First-principles data

## wurtzite GaN (P63mc), Si on Ga's site next to Zn on Ga's site, in its lowest form at each charge
DD-r²SCAN results
remark: not checked against measurements
minimum principal component of the elastic dipole tensor for q = 0 (positive = expansive): -5.4 eV
intermediate principal elastic dipole component, charge 0 (sign convention: positive = expansive): -5.1 eV
maximum eigenvalue of the elastic dipole tensor Pij for q = 0 (positive = expansive): -4.2 eV